DFT results

Compound & Space group & Theory & Result \\
\hline
HfTiRhIr & F-43m & r2SCAN & interband ε_2 at 3 eV 14; interband ε_2 at 5 eV 13 \\
SrNiGa & #129 & r2SCAN & ΔH_f -0.37 eV per atom \\